Relaxed structures from a DFT study of Ca on Al's site next to O on N's site in AlN (P63mc)

They can include metastable forms, forms that only their symmetry keeps from distorting, and reference structures, such as a clean host or a free molecule. Many lattices were held, and may come from another functional. Learned potentials proposed many of the starting structures, and made any amorphous part.

A supercell with the defect (79 Al, 1 Ca, 79 N and 1 O atoms), relaxed in r2SCAN:
160
Lattice="-12.4285 0 0 6.2142 -5.3817 9.9579 -1.5536 13.4542 0" pbc="T T T"
Al -12.42 1.796 0.026
Al -9.323 1.794 0.003
Al -6.223 1.796 0.014
Al -10.878 4.477 0
Al -4.664 4.495 0.014
Al -1.55 4.493 0.014
Al -3.103 7.178 0.001
Al -10.875 9.87 0.04
Al -3.101 12.549 0.027
Al -6.215 12.551 0.015
N -10.896 -0.882 1.874
N -7.747 -0.881 1.876
N -4.658 -0.907 1.913
N -1.555 -0.902 1.918
N -9.322 1.792 1.903
N -6.213 1.799 1.908
N -3.108 1.79 1.889
N 0.001 1.803 1.915
N -10.873 4.481 1.902
N -7.762 4.473 1.897
N -4.662 4.489 1.911
N -1.55 4.483 1.907
N -9.309 7.147 1.889
N -6.207 7.173 1.898
N -3.101 7.178 1.901
N 0.001 7.151 1.874
N -7.742 9.868 1.889
N -4.653 9.869 1.891
N -1.567 9.879 1.872
N -10.855 9.859 1.992
Al -9.261 8.933 2.389
Al -10.88 0.903 2.502
Al -7.762 0.906 2.497
Al -4.657 0.897 2.481
Al -1.558 0.9 2.487
Al -9.319 3.585 2.49
Al -6.206 3.585 2.496
Al -3.106 3.579 2.482
Al -0.002 3.592 2.5
Al -10.88 6.275 2.477
Al -7.746 6.256 2.48
Al -4.649 6.277 2.493
Al -1.554 6.271 2.497
Al -0.054 8.937 2.48
Al -6.188 8.964 2.479
Al -3.103 8.972 2.493
Al -10.876 11.731 2.48
Al -7.771 11.665 2.48
Al -4.658 11.656 2.498
Al -1.55 11.66 2.496
N -9.326 -1.508 4.303
O -9.005 8.783 4.25
N -0.236 8.833 4.304
N -6.241 -1.82 4.388
N -3.114 -1.795 4.396
N 0.002 -1.792 4.397
N -4.662 0.887 4.39
N -1.558 0.9 4.393
N -7.74 0.955 4.394
N 1.526 0.954 4.395
N -9.319 3.604 4.391
N -6.195 3.592 4.394
N -3.113 3.568 4.39
N -0.003 3.608 4.399
N -7.726 6.241 4.382
N -1.583 6.229 4.395
N -4.649 6.271 4.391
N 1.566 6.311 4.384
N -6.177 8.954 4.38
N -3.15 8.967 4.389
Ca 1.601 9.846 4.914
Al -4.668 -0.901 4.976
Al -1.553 -0.895 4.979
Al -7.775 -0.829 4.978
Al 1.543 -0.838 4.979
Al -9.324 1.805 4.976
Al -6.195 1.81 4.986
Al -3.112 1.783 4.982
Al -0.015 1.816 4.984
Al -7.747 4.459 4.983
Al -4.648 4.482 4.982
Al -1.572 4.464 4.988
Al 1.554 4.494 4.978
Al -9.262 7.084 4.973
Al -0.054 7.148 4.977
Al -6.187 7.161 4.98
Al -3.105 7.176 4.979
Al -1.595 9.85 4.977
Al -7.669 9.86 4.976
Al -4.655 9.87 4.987
N -9.314 7.197 6.85
N -6.232 -3.604 6.854
N -3.115 -3.586 6.882
N -0.005 -3.589 6.885
N -7.771 -0.89 6.882
N -4.67 -0.906 6.875
N -1.556 -0.898 6.881
N 1.552 -0.888 6.886
N -6.208 1.8 6.888
N -3.109 1.79 6.888
N -0.003 1.801 6.884
N 3.107 1.799 6.877
N -7.762 4.485 6.882
N -4.655 4.484 6.886
N -1.56 4.477 6.892
N 1.557 4.497 6.876
N -6.208 7.174 6.879
N -3.109 7.177 6.885
N -0.004 7.175 6.881
N 3.108 -3.588 7.149
Al -6.229 -1.796 7.465
Al -3.11 -1.793 7.469
Al 0.004 -1.795 7.468
Al 3.102 -1.78 7.52
Al -7.769 0.903 7.468
Al -4.663 0.889 7.467
Al -1.55 0.894 7.468
Al 1.553 0.902 7.47
Al -6.205 3.591 7.48
Al -3.111 3.583 7.483
Al 0.003 3.592 7.467
Al 3.108 3.589 7.465
Al -7.763 6.28 7.465
Al -4.655 6.274 7.479
Al -1.554 6.278 7.469
Al 1.551 6.292 7.465
Al -6.215 8.967 7.471
Al -3.11 8.973 7.471
Al -0.013 8.967 7.52
Al 3.107 8.968 7.546
N -4.662 -4.478 9.363
N -1.56 -4.479 9.367
N 1.525 -4.502 9.415
N 4.691 -4.502 9.424
N -6.217 -1.8 9.366
N -3.108 -1.794 9.37
N 0.004 -1.794 9.371
N 3.107 -1.761 9.415
N -4.659 0.887 9.363
N -1.547 0.893 9.368
N 1.555 0.904 9.371
N 4.662 0.901 9.364
N -6.204 3.593 9.385
N -3.109 3.585 9.399
N 0.008 3.59 9.366
N 3.109 3.588 9.359
N -7.772 6.28 9.354
N -4.661 6.274 9.385
N -1.551 6.276 9.366
N 1.56 6.286 9.366
Al 3.103 -3.585 9.923
Al -6.213 1.786 9.948
Al -3.104 1.773 9.944
Al -1.539 4.489 9.944
Al 4.656 4.49 9.947
Al -3.099 7.184 9.95
Al -1.549 -0.904 9.955
Al 0.006 1.795 9.954
Al 1.562 4.489 9.952
Al -6.224 7.182 9.95
